Task: estimate the ωB97M-V without VV10//ωB97X-D3(BJ) result for gaseous Mo(NtBu)2(OH) (name: bis(tert-butylimido)(hydroxo)molybdenum) (remark: not checked against measurements).
Answer: mean static electronic polarisability 25.2 Å³

Q: What does ωB97M-V without VV10//ωB97X-D3(BJ) give for gaseous Si(vinyl)F (name: fluoro(vinyl)silicon) (remark: not checked against measurements)?
A: The mean static electronic polarisability is 8.38 Å³.